Computed values

| Compound | Symmetry | System | Functional | Remark | Result |
|---|---|---|---|---|---|
| β-Si3N4(0001) with no adsorbed species | - | band of the antisymmetric N-C stretch of CH3 bonded to N (mixed with the rock of CH3 bonded to N; one mode per cell) at the reacting site after the step SiMe3(NMe2) → SiMe3* + NMe2*, 1.5 nm² cell | PBEsol | not checked against measurements; the product may have lower forms | IR intensity per cell from the dynamic dipole normal to the surface 0.1 km/mol |
| rutile GeO2 | P42/mnm, No. 136 | rhodium substitutional on germanium, charge 0, spin 1/2, about D2h symmetry, nucleus: Rh with 6 O at 1.93 to 1.95 Å, part of the defect and with the most spin | r²SCAN on HSE06 geometries | - | net unpaired spin inside the atomic Voronoi polyhedron 0.622 electrons |
| V_Si near the SiO2/4H-SiC(11-20) interface | - | 0.7 Å into the 4H-SiC from interface 2, at a site bonded to 3 C + 1 O, Fermi level at the VBM of 4H-SiC, against Si | r²SCAN | one site in one model; the defect moves or rebonds away from this site; includes a wider rearrangement of the stack; its rebonding leaves an atom further out short of a bond; not checked against measurements | ΔH_f (q = -1) 5.55 eV |
| amorphous InZnO_x (In/Zn = 1/2) | - | Zn atom (with a share of the trapped electrons; neighbours O at 1.97, 2.01 and 2.43 Å; nearest metal Zn at 2.43 Å; 1.48 Å from the defect) at an O vacancy (charge 0; the missing O was bonded to 1 In and 3 Zn; nearest metals Zn at 1.5 Å, Zn at 1.7 Å, Zn at 1.8 Å, In at 2.8 Å and In at 2.9 Å) | LAK on r²SCAN geometries | such values missed their lab check; a learned potential made the glass | C_Q(⁶⁷Zn) 31.3 MHz; EFG asymmetry parameter η 0.72 |
| initially bare In0.5Ga0.5As(110), after adsorbing 2.7 Cl per nm² | - | removal of one surface atom as GaCl3(g), 1.46 nm² cell | rev-vdW-DF2//r²SCAN+rVV10 | not checked against measurements; a rebuilt layer, which a real surface needn't reach; an upper bound; the alloy is an ordered stand-in | removal energy of the most easily removed site found, with surface species providing any ligands 2.70 eV |
| Ti | P63/mmc, No. 194 | Se on Ti's site at the top of the slip by 1/3[-12-10] on (10-10) | r²SCAN | not checked against measurements; this method probably overstates the magnetism | segregation energy at the site closest to the fault plane (negative = bound) 0.042 eV; E_seg at the most stable site near the fault, negative for binding -0.697 eV |
| splitting of Co(PF3)4* into co-products Co(PF3)3* and PF3* on the (0001) face of cobalt | - | - | r²SCAN+rVV10//rev-vdW-DF2 | the same calculation in rev-vdW-DF2 missed its lab check; its magnetic state may differ from rev-vdW-DF2's | E_a from the adsorbed reactant 0.74 eV |
| SiO2 on Si(110) | - | O atom (bonded to 1 Si at 1.60 Å and 1 P at 1.61 Å with an angle of 146°; bonded to the added P; 2.9 Å into the amorphous SiO2 from the interface) at a Si dangling bond (backed by three O) with P in place of the Si (charge 0; 4.3 Å into the amorphous SiO2 from the interface) in a stack | HSE06 ΔSCF | atoms' shifts narrowly missed their lab check; one small model of the interface | defect-induced shift in the O 1s binding energy of the same atom -0.01 eV |